Calculated properties

formula  space group  case  method  harmonic mean of the directional hole effective masses [m_e]
Hf2ZrNi4Sb4  No. 121  -  PBEsol  0.586
La2YIn3S6  No. 12  +0.75% biaxial strain parallel to (010)  WC  0.350